Crystal  Space group  System  Method  Remark  Huang-Rhys parameter for charge state -1, from the relaxed geometry of charge state -2  Effective phonon frequency ħΩ for charge state -1 in the -1/-2 configuration coordinate diagram [meV]  Huang-Rhys parameter for charge state -2, from the relaxed geometry of charge state -1  Effective phonon frequency ħΩ for charge state -2 in the -1/-2 configuration coordinate diagram [meV]  FWHM at 0 K of the luminescence from hole capture by a centre of charge -2 [eV]
α-quartz SiO2  P3_221  substitutional Re on the Si site (Re_Si), overall spin moment 4 μB when the defect charge is -1, 3 μB when it is -2, metastable arrangement when it is -2  DD-r2SCAN  the spin is unsure; one vibration describes it poorly; such values missed their lab check  130  18  31  22  0.59